First-principles data

Calculations on Ca8CdPd3 in P422 with HSE06 yield a N(E) within ~0.4 eV of EF of 0.561 states/eV per atom.
Calculations on Pt8Cu2ZnHg in I4/mmm with r2SCAN yield a N(E) within ~0.4 eV of EF of 0.879 states/eV per atom.